Ge–O bond cleavage in GeF$_3$-OGe(OH)$_3$ (a cluster model of GeO$_2$) by HF$_2$⁻ in aqueous solution (3 further explicit waters, etchant at 1 mol/L, associative path) was studied in r2SCAN-D4/SMD//B3LYP-D4 (remark: this method missed its lab check; no saddle was found, so a constrained structure stands in for it; in ωB97M-V/SMD it lies below a neighboring minimum, so is no barrier from that side), where its G(TS1) − G(separated reactants) for Ge–F bond formation with H transfer at 25 °C equals 3.0 kJ mol⁻¹.